Computed values

r2SCAN with half a core hole predicts that an O atom (neighbours In at 2.07 Å (which has 5 O), In at 2.11 Å (5 O), In at 2.12 Å (6 O)) in low-density non-crystalline InGaZnO4 (mass density 5.24 g/cm³) (quenched structure 1, no defects, broadening of 1 eV, energy axis shifted so the ZnO peak matches experiment) (remark: such values missed their lab check; a learned potential made the glass) has an onset energy of the oxygen K-edge NEXAFS spectrum at the 0.25 Mb level of 531.22 eV, an O K-edge absorption centroid position in the 528–548 eV window of 538.49 eV, a photon energy of the 1st of 3 absorption maxima at the oxygen K edge of 532.8 eV, a position of the 2nd of 3 oxygen K-edge absorption peaks of 538.8 eV and an O K-edge photoabsorption peak location (no. 3 of 3) of 543.6 eV.